First-principles data

## an O vacancy near the interface of amorphous Al2O3 on bixbyite In2O3(001), 0.0 Å into the amorphous Al2O3 from interface 2, at a site bonded to 2 Al + 2 In
HSE06 results
remark: one site in one model; one charge is only metastable; a nearby site is lower; a lower state of another sort isn't counted; includes a wider rearrangement of the stack; not converged with the cell's size; a lower structure may be missing; this method missed its lab check
+2/+1 thermodynamic transition level with respect to the VBM of bixbyite In2O3: 3.08 eV
transition level below conduction band of bixbyite In2O3 (+2/+1): -0.48 eV
Et − Ev (+2/+1), a-Al2O3: 2.61 eV
(+2/+1) charge transition level below the CBM of amorphous Al2O3: 2.82 eV